Computed values

Formula, Space group, System, Method, Remark, Result, measured
TaGe2, -, "(0001) film, about 11 Å thick", PBEsol, -, lattice constant a 4.944 angstrom; unit cell dimension b 8.562 angstrom; average nearest-neighbour interatomic distance 2.605 angstrom; thickness d from the bottommost to the topmost atom 9.384 angstrom, -
GeSiTi, F222, "(1 1 0) slab, t_film = 8.4 Å", PBE, -, electronic density of states near the Fermi level (within about 0.2 eV) 0.564 states/eV per atom, -
PbSe5Sn4, I4/mmm, "(1 0 0) slab, t_film = 4.2 Å", PBEsol, -, surface energy γ 0.2 J m⁻², -
Pb2Ge2SeS2Te3, Cm, -, optB88-vdW, -, calculated band gap Eg 0.0 eV, -
ordered W0.5Mo0.5Se2, Pmma, "atomically thin sheet, 1 layer thick", HSEsol, -, E_vac − E_CBM 3.6 eV, -
LaNi2Ge2, I4/mmm, "(100) surface, 4.2 Å film", r²SCAN, doubtful: it includes the strain energy of another functional's geometry, surface energy γ 1.3 J m⁻², -
Cd2Sb2Sr, -, "thin film exposing the (11-20) face, t ≈ 9 Å, outermost Sb atoms replaced with P", HSE06, -, ionization energy 3.9 eV, -
Co5Pt, P2/m, -, MEAM (force field), without LO-TO splitting, highest Γ-point phonon frequency 255 cm⁻¹, -
K2CuTiS4, P-6m2, -, PW91, "doubtful: the run may have ended in a false, metastable or unconverged electronic or spin state", electronic density of states near the Fermi level (within about 0.4 eV) 0.538 states/eV per atom; largest single-site spin moment (m_max) 0.000 Bohr magnetons, -
ordered Mg0.5Zn0.5O, P3m1, "(11-20) slab, t_film = 9.8 Å", PBE, doubtful: it includes the strain energy of another functional's geometry, surface energy γ 1.3 J m⁻², -
AlGa2P2Sb, P3m1, "(11-20) slab, t_film = 6.0 Å", PBEsol, -, average nearest-neighbour interatomic distance 2.394 angstrom; slab thickness between the outermost nuclei 4.953 angstrom; shortest interatomic distance 2.323 angstrom, -
O2STeZr2, P21, "(1 0 0) slab, t_film = 11.6 Å", HSE06@PBE, -, calculated minimum direct band gap 2.349 eV, -
Pt6SiGe3, C2/m, -, r²SCAN, doubtful: it includes the strain energy of another functional's geometry, mixing enthalpy with respect to Cmcm Pt3Ge2 and Cmcm Pt3Si2 8.705 meV atom⁻¹, -
Ga5P2As3, Cm, -, PBEsol, -, directionally averaged hole effective mass (harmonic mean) 0.129 m_e; Voigt–Reuss–Hill shear modulus 46.90 GPa; isotropic Young's modulus in the Voigt–Reuss–Hill (VRH) scheme 116.5 GPa, -
ordered CrAs0.5Sb0.5, P-6m2, "(11-20) slab, t_film = 5.7 Å", PBE, -, surface energy γ 1.1 J m⁻², -
Mn2Pt2SnSb, R3m, -, PBE, -, electronic density of states near the Fermi level (within about 0.4 eV) 0.398 states/eV per atom; spin polarisation in the vicinity of the Fermi level 17.15 %; largest single-site spin moment (m_max) 3.912 Bohr magnetons, -
β-LiAl, Fd-3m, "Cu substituting for Li, 1 in 16", LDA, doubtful: it includes the strain energy of another functional's geometry, ΔE_sub 0.6 eV, -
ordered PtGe0.25Si0.75, Pm, "neutral vacant Pt site (site 3 of 4), 32-atom cell, μi = μi(pure element)", PBEsol, -, formation energy E_f 1.6 eV, -
wurtzite magnesium oxide, -, "(11-20) slab, t_film = 9.9 Å", HSE06+D3(BJ), -, ionization energy 6.8 eV, MgO (Fm-3m): ionisation energy = 6.7 eV (MIES)
Mg2O8Sn3, C2/m, "(1 0 0) slab, t_film = 14.8 Å", PBEsol, -, ionization energy 6.4 eV, -
FeSi-type RuSi, P213, "(001) surface, 16.6 Å film", MACE-MPA-0 (machine-learned potential), -, surface energy γ 2.0 J m⁻², -
hexagonal La2O3, P-3m1, "(0001) surface, 18.6 Å film", RPBE+D3, doubtful: it includes the strain energy of another functional's geometry, surface energy γ 0.8 J m⁻², -
N3TiZr2, P2/m, -, rSCAN, -, electronic density of states near the Fermi level (within about 0.4 eV) 0.392 states/eV per atom, -
CNb2P MAX phase, -, "O replacing C, substitution level 1/8", LAK, doubtful: it includes the strain energy of another functional's geometry, ΔE_sub -1.3 eV, -